Simulation summary

crystal; symmetry; theory; result
KSrVO4; Pnma, #62; DFT (r2SCAN); "density 3.72 g cm⁻³; E_hull (compound itself excluded from the hull) -41 meV/atom; cohesive energy of the solid 5.55 eV per atom"
Pa2Pd2Sn; P4/mbm, #127; DFT (r2SCAN); "density 11.94 g cm⁻³; E_hull (compound itself excluded from the hull) 35 meV/atom; cohesive energy of the solid 5.35 eV per atom; density of states at the Fermi level 1.11 per eV per atom"